r2SCAN predicts that rhombohedral CaCo12B6 (space group R-3m) has an elastic constant (C11) of 349 GPa, an elastic constant (C12) of 152 GPa, an elastic constant (C13) of 120 GPa, an elastic constant (C33) of 375 GPa, an elastic constant (C44) of 118 GPa and an elastic constant (C14) of -18.8 GPa. r2SCAN gives monoclinic Ac5Pd2O12 (space group C2/m) a magnetisation of 0.037 T and a spin polarisation at Fermi level of -81 %.